crystal  symmetry  functional  magnetic moment [μB per atom]
VAgBaTe3  P21/m  WC  0.34
GaMnIrFe  F-43m  LDA  0.69